{"compound": "CCCHCO* on Ir(100)", "method": "rev-vdW-DF2", "shortest interfacial C–Ir bond, adsorbate C to surface Ir [Å]": 2.00, "longest intra-adsorbate C-C bond length [Å]": 1.51, "intra-adsorbate C–H bond length [Å]": 1.10, "intra-adsorbate C–O bond length [Å]": 1.21}